Calculations on Li in an interstitial position (Li<sub>i</sub>) in rhombohedral bismuth(III) telluride (R-3m) with HSE06 + a hydrogenic model with r2SCAN's band mass (remark: a lower state may be missing; spin-orbit coupling matters here, and is left out; this method missed its lab check) yield a transition level above valence band (+1/0) of 0.86 eV and a transition level below conduction band (+1/0) of 0.00 eV.
Calculations on C at the O position (C<sub>O</sub>) in bixbyite scandium(III) oxide with r2SCAN with HSE06 band edges (remark: an unsure finite-size correction; the host's gap may be too narrow) yield a transition level above valence band (+6/+4) of 1.40 eV and a transition level below conduction band (+6/+4) of 4.29 eV.
With G0W0 from r2SCAN + r2SCAN relaxation energies, we obtain for Ir at the In position (Ir<sub>In</sub>) in monoclinic ordered In<sub>0.125</sub>Al<sub>0.875</sub>N (Cm) (chemically ordered alloy) (remark: spin-orbit coupling matters here, and is left out; less sure for a partly filled d or f shell; the host's gap may be too narrow; not converged with the cell's size; not checked against measurements) a transition level above valence band (+2/+1) of 1.78 eV.
With DFT-HSE06, we obtain for Fe at the Ge position (Fe<sub>Ge</sub>) in rutile germanium oxide (N↑ − N↓ equivalent to 3 μB at q = +1 and 2 μB at q = 0) a transition level above valence band (+1/0) of 0.20 eV and a transition level below conduction band (+1/0) of 3.58 eV.
Calculations on Ag in an interstitial position (Ag<sub>i</sub>) in tetragonal ordered In<sub>0.5</sub>Al<sub>0.5</sub>P (P-4m2) with r2SCAN with HSE06 band edges (remark: a lower state may be missing; less sure for a partly filled d or f shell) yield a transition level above valence band (+1/-1) of 2.14 eV and a transition level below conduction band (+1/-1) of 0.12 eV.
Calculations on Fe on Be's site in wurtzite BeO (P63mc) with r2SCAN with HSE06 band edges (remark: less sure for a partly filled d or f shell; the carriers may be the host's own; a charge may not be stable; the host's gap may be too narrow; this method missed its lab check) yield a transition level above valence band (+2/+1) of 0.70 eV and a transition level below conduction band (+2/+1) of 8.87 eV.
With DFT-r2SCAN, we obtain for Ag at the Mg position (Ag<sub>Mg</sub>) in periclase (magnesia) (N↑ − N↓ equivalent to 2 μB at q = +1 and 1 μB at q = 0) (remark: this method missed its lab check) a transition level above valence band (+1/0) of 1.16 eV and a transition level below conduction band (+1/0) of 4.54 eV.
With DFT-HSE06, we obtain for Nb at the Ta position (Nb<sub>Ta</sub>) in ferroelectric lithium metatantalate (R3c) (remark: less sure for a partly filled d or f shell; the carriers may be the host's own; a charge may not be stable; the host's gap is unsure) a transition level above valence band (+3/0) of 0.98 eV and a transition level below conduction band (+3/0) of 4.44 eV.
With G0W0 from r2SCAN + r2SCAN relaxation energies, we obtain for Ti at the Si position (Ti<sub>Si</sub>) in tetragonal zirconium orthosilicate (I4<sub>1</sub>/amd) (remark: less sure for a partly filled d or f shell; the host's gap may be too narrow; not converged with the cell's size; not checked against measurements) a transition level above valence band (0/-1) of 6.08 eV.
With DD-RSH-CAM, we obtain for Si at the Sb position (Si<sub>Sb</sub>) in monoclinic BiSbTe<sub>3</sub> (P2/m) (chemically ordered alloy) (remark: an unsure finite-size correction; spin-orbit coupling matters here, and is left out; a charge may not be stable; this method missed its lab check) a transition level above valence band (+1/-1) of 0.01 eV and a transition level below conduction band (+1/-1) of 0.46 eV.
With DFT-HSE06, we obtain for the S–N complex (S<sub>Si</sub>–N<sub>i</sub>) in elemental silicon-I (ground-state configuration in each charge state) a transition level above valence band (+1/0) of 1.10 eV, a pressure coefficient of the transition level's height above the valence band (+1/0) of -6 meV/GPa and a pressure coefficient of the transition level's depth below the conduction band (+1/0) of -12 meV/GPa.
With DD-RSH-CAM + a hydrogenic model with r2SCAN's band mass, we obtain for Al at the Mg position (Al<sub>Mg</sub>) in cubic ordered Mg<sub>0.25</sub>Zn<sub>0.75</sub>Se (P-43m) (chemically ordered alloy) (remark: this method missed its lab check) a transition level above valence band (+1/0) of 3.34 eV and a transition level below conduction band (+1/0) of 0.03 eV.
Calculations on Pb at the Li position (Pb<sub>Li</sub>) in ferroelectric LN (R3c) with r2SCAN with HSE06 band edges (remark: spin-orbit coupling matters here, and is left out; the host's gap is unsure) yield a transition level above valence band (+3/+1) of 2.65 eV and a transition level below conduction band (+3/+1) of 2.38 eV.
With DFT-HSE06, we obtain for Sr on B's site in BN (F-43m) (remark: not converged with the cell's size; the host's gap may be too narrow; not checked against measurements) a transition level above valence band (0/-1) of 1.96 eV and a transition level below conduction band (0/-1) of 3.83 eV.
Calculations on Si on Hf's site next to W on Hf's site in monoclinic HfO2 (P21/c) (net spin 1 μB at charge -1 and 2 μB at charge -2, in a metastable form at charge -2) with DFT-HSE06 (remark: may be a broken-symmetry spin state) yield a transition level above valence band (-1/-2) of 5.03 eV and a transition level below conduction band (-1/-2) of 0.69 eV.
Calculations on Ca at the Si position (Ca<sub>Si</sub>) in orthorhombic silicon carbodiimide nitride (Aea2) with DFT-HSE06 (remark: a charge may not be stable; the host's gap may be too narrow) yield a transition level above valence band (+1/0) of 1.04 eV, a transition level below conduction band (+1/0) of 4.74 eV, a transition level above valence band (0/-1) of 1.24 eV and a transition level below conduction band (0/-1) of 4.54 eV.
With DFT-r2SCAN, we obtain for Ru at the Cd position (Ru<sub>Cd</sub>) in sphalerite-type cadmium(II) telluride (N↑ − N↓ equivalent to 0 μB at q = +2 and 1 μB at q = +1) (remark: this method missed its lab check) a transition level above valence band (+2/+1) of 0.15 eV and a transition level below conduction band (+2/+1) of 1.02 eV.
With DD-r2SCAN, we obtain for a complex of S at the C position and vanadium at the Si position in 4H-carborundum (P6<sub>3</sub>mc) (ground-state configuration in each charge state) (remark: not checked against measurements) a transition level above valence band (+2/+1) of 1.08 eV, a pressure coefficient of the transition level's height above the valence band (+2/+1) of 11 meV/GPa and a pressure coefficient of the transition level's depth below the conduction band (+2/+1) of -7 meV/GPa.
With DFT-HSE06, we obtain for Cl in an interstitial position (Cl<sub>i</sub>) in cubic ordered Ga<sub>0.75</sub>Al<sub>0.25</sub>P (P-43m) (chemically ordered alloy) (remark: a lower state may be missing; this method missed its lab check) a transition level above valence band (+1/-1) of 1.43 eV and a transition level below conduction band (+1/-1) of 0.86 eV.
With HSEsol, we obtain for the Sb–Zn complex (Sb<sub>Sn</sub>–Zn<sub>Sn</sub>) in cassiterite (stannic oxide) (ground-state configuration in each charge state) (remark: not checked against measurements) a transition level above valence band (+1/0) of 0.41 eV, a pressure coefficient of the transition level's height above the valence band (+1/0) of -3 meV/GPa and a pressure coefficient of the transition level's depth below the conduction band (+1/0) of 56 meV/GPa.
With DD-RSH-CAM, we obtain for Mo on Al's site in Al2SbAs (P-4m2) (an ordered alloy) (remark: spin-orbit coupling matters here, and is left out; less sure for a partly filled d or f shell; a charge may not be stable) a transition level above valence band (0/-1) of 1.37 eV and a transition level below conduction band (0/-1) of 0.05 eV.
Calculations on the vacancy–H complex (V<sub>N</sub>–H<sub>i</sub>) in β-trisilicon tetranitride (P6<sub>3</sub>/m) (N sublattice position coordinated by 3 Si atoms, mean separation 1.74 Å, total spin magnetization 1 μB (charge state -1), 0 μB (charge state -2), metastable state of the -1 defect) with DFT-r2SCAN (remark: one charge is never the lowest (negative U); this method missed its lab check) yield a transition level above valence band (-1/-2) of 2.77 eV and a transition level below conduction band (-1/-2) of 2.22 eV.
With DFT-r2SCAN, we obtain for Pd at the Ti position (Pd<sub>Ti</sub>) in tetragonal strontium titanium oxide (N↑ − N↓ equivalent to 1 μB at q = -1 and 2 μB at q = -2) (remark: depends on the cell's size; may include a distortion of the host itself; this method missed its lab check) a transition level above valence band (-1/-2) of 1.79 eV and a transition level below conduction band (-1/-2) of 0.51 eV.
Calculations on S on As's site in free-standing monolayer arsenene (buckled honeycomb) with r2SCAN+rVV10 (remark: such values missed their lab check) yield a transition level above valence band (+1/0) of 0.63 eV, a transition level below conduction band (+1/0) of 1.29 eV, a transition level relative to the vacuum level (+1/0) of -5.04 eV, a transition level above valence band (0/-1) of 1.66 eV, a transition level below conduction band (0/-1) of 0.26 eV and a transition level relative to the vacuum level (0/-1) of -4.01 eV.